Compound	System	Theory	Remark	Total adsorption energy of both molecules before reaction, negative if bound [eV]	Overall reaction energy, separated reactants to separated products [eV]	Overall reaction energy at the most favorable site found, separated reactants to separated products [eV]	Final-state energy before desorption, relative to the separated reactants [eV]	Total desorption energy of both gaseous products [eV]
amorphous SiO2 with 4.1 OH per nm²	etch step (*O)SiF3 + HF(g) + H2O(g) → *OH + H2O(g) + SiF4(g) (HF breaking the last Si-O back bond, with H2O as the proton's relay; once the site has reacted with 2 HF), at a site where one Si atom starts bonded to F at 1.57, F at 1.57, F at 1.57, O at 1.59 Å, 1.45 nm² cell	RPBE//r2SCAN+rVV10	not checked against measurements; one patch of a glass that a learned potential made; one site of one small amorphous model; the surface is metastable, as it has a lower form	-0.87	-0.37	-0.26	-0.54	0.17